Calculated properties

r2SCAN+rVV10 predicts that Au substituting for Pt in Nb2PtSi2 in P4/mbm (1 in 6) has a N(E) within ~0.4 eV of EF of 0.528 states/eV per atom.
HISS gives Na3PoF in Pm-3m, #221 a calculated largest Eg near the Fermi energy of 2.631 eV and a calculated energy gap between occupied and unoccupied states of 2.631 eV.
HSE06 gives a substitutional Nb impurity at the W site in h-W2N3 (1 in every 16 substituted) a N(E) within ~0.4 eV of EF of 0.270 states/eV per atom.
HSE06 gives beta-As2Te3 a calculated largest Eg near the Fermi energy of 0.492 eV and a calculated energy gap between occupied and unoccupied states of 0.492 eV. Experimentally, As2Te3 (amorphous) has an optical gap of 0.83 eV (298 K, Tauc gap).
r2SCAN predicts that Mg7AuC12 in P1, #1 (intermediate pair) has a minimum Au–Au separation of 5.368 Å.
MACE-MPA-0 (machine-learned potential) gives a neutral Hf-on-Ni antisite in HfRhNiSn in F-43m (32-atom cell, from the pure elements) an E_form of 0.99 eV.
r2SCAN gives the (1 1 0) surface plane of Ti2TaSb in P4/mmm, #123 (film 4.9 angstroms in thickness) a N(E) within ~0.2 eV of EF of 1.259 states/eV per atom.
r2SCAN gives the (0 0 1) surface plane of TaVB3 in Cmcm, #63 (film 9.1 angstroms in thickness) an average nearest-neighbor distance of 1.983 Å, a film thickness (nucleus to nucleus) of 7.727 Å and a shortest nearest-neighbor distance of 1.728 Å.
HSE06 gives Mg4LaCePtCu in Amm2, #38 a net spin moment of 0.14 Bohr magnetons per atom.
HSE06 gives a neutral C vacancy (next to 6 V) in Ta3V2C5 in R-3m (40-atom cell) a N(E) within ~0.4 eV of EF of 0.336 states/eV per atom.
MS0 predicts that the (1 0 0) surface plane of In5PAs4 in Imm2, #44 (film 4.3 angstroms in thickness) has an ionization potential (IP) of 5.26 eV.
EAM (force field) gives Pt4NiCo5 in Cmmm, #65 a Debye temperature from elastic constants of 289.7 K.